Computed values

At the DFT-r2SCAN level, LaIr<sub>2</sub>Ga<sub>2</sub> (No. 139) shows a volume of 19 Å^3/atom.